Calculated properties

formula & system & theory & remark & principal ⁶⁹Ga hyperfine value (smallest in size) [MHz] & principal ⁶⁹Ga hyperfine value (middle in size) [MHz] & principal ⁶⁹Ga hyperfine value (largest in size) [MHz] \\
\hline
β-gallium oxide & N-Cl pair (N$_{O}$–Cl$_{O}$), charge +1, spin 1/2, on the O site with 3 Ga at a mean 1.91 Å and the O site with 3 Ga at a mean 1.87 Å, about C1 symmetry, nucleus: Ga with 3 O at 1.83 to 1.86 Å and 1 N at 1.89 Å, 1.89 Å from the atom with the most spin & HSE06 & the isotropic part lacks core polarization & -114 & -121 & -123 \\